Calculated properties

r2SCAN+U+rVV10 gives VBrF2 (I4_1/amd) a volume of 20.0 Å³ per atom.
r2SCAN meta-GGA gives ordered Rb0.5K0.5PdF3 (Pmn2_1) a net moment of 0.00 μB per atom.